KNd2NbO6 (P21/c), (011) surface, against: TiO2 by band alignment (HSE06, as a correction to r2SCAN+rVV10) (remark: about 0.7 eV more on a face of like energy; 4f levels left out) -> HSE06 hole injection barrier from rutile TiO2 -3.58 eV, lower of the electron and hole barriers from rutile TiO2 at the HSE06 level -3.58 eV